{"formula": "O vacancy with added S near the interface of nitrided SiO2 on the polar faces of 4H-SiC", "case": "Si-face (0001) 4H-SiC/nitrided a-SiO₂ interface 1, 0.9 Å on the SiO₂ side", "xc": "HISS", "remark": "one site in one model; shallow levels aren't counted", "stable charge across the gap of 4H-SiC [e]": 0.00}